First-principles data

A-type La2O3 (-3% equibiaxial strain in (0001)) was studied in GGA-PBEsol, where its strain perpendicular to the (0001) plane equals 3.867 %.
beta-Si2W (+0.8% equibiaxial strain in (0001)) was studied in GGA-PBE, where its strain perpendicular to the (0001) plane equals -0.547 %.
MoCoAl10 (R-3) (+1.6% biaxial strain in the (0001) plane) was studied in GGA-PBEsol, where its strain perpendicular to the (0001) plane equals -1.014 %.
In3Al2As5 (indium aluminum arsenide) (R3m, no. 160) (+2% equibiaxial strain in (0001)) was studied in r²SCAN, where its strain perpendicular to the (0001) plane equals -1.042 %.
SSe3TaW (P3m1, no. 156) (+1.5% equibiaxial strain in (0001)) was studied in PBE+D3(BJ), where its strain perpendicular to the (0001) plane equals -0.404 %.
Within rev-vdW-DF2, PbSnS3 (R3m) (+1.6% biaxial strain in the (0001) plane) is found to have a strain perpendicular to the (0001) plane of -2.969 %.
Within GGA-PBEsol, MgZnO2 (P3m1) (-1.5% biaxial strain in the (0001) plane) is found to have a strain perpendicular to the (0001) plane of 1.124 %.
Within GGA-PBE, Zn2SSe (P3m1) (+0.5% biaxial strain in the (0001) plane) is found to have a strain perpendicular to the (0001) plane of -0.281 %.
Within PBE+D3(BJ), WMoS4 (tungsten molybdenum sulfide) (P-6m2, no. 187) (-2% equibiaxial strain in (0001)) is found to have a strain perpendicular to the (0001) plane of 0.678 %.
Zn4S3Se (P3m1) (-1% biaxial strain in the (0001) plane) was studied in GGA-PBE, where its strain perpendicular to the (0001) plane equals 0.596 %.
Within PBE+D3(BJ), PtS2 (platinum sulfide) (P-3m1, no. 164) (-1.6% equibiaxial strain in (0001)) is found to have a strain perpendicular to the (0001) plane of 2.988 %.
NiCu4Al2 intermetallic (R3m, no. 160) (+1.5% equibiaxial strain in (0001)) was studied in GGA-PBE, where its strain perpendicular to the (0001) plane equals -0.992 %.
Ag2AsIPb (P3m1, no. 156) (+1.5% equibiaxial strain in (0001)) was studied in GGA-PBEsol, where its strain perpendicular to the (0001) plane equals -1.603 %.
GeSi3 (P3m1, no. 156) (-3% equibiaxial strain in (0001)) was studied in GGA-PBE, where its strain perpendicular to the (0001) plane equals 1.037 %.
Within GGA-PBEsol, Hf7V intermetallic (P-6m2, no. 187) (+2% equibiaxial strain in (0001)) (remark: doubtful) is found to have a strain perpendicular to the (0001) plane of -1.892 %.
Within GGA-PBE, As2GaIn2Sb (P-3m1, no. 164) (-2.4% equibiaxial strain in (0001)) is found to have a strain perpendicular to the (0001) plane of 2.992 %.